DFT results

Ca₂PdPt₃Sn₄ intermetallic [P4̄m2]
functional: r2SCAN
average Bader volume of Ca: 15.0 Å^3
average Bader volume of Pd: 22.5 Å^3
average Bader volume of Pt: 28.2 Å^3
average Bader volume of Sn: 21.5 Å^3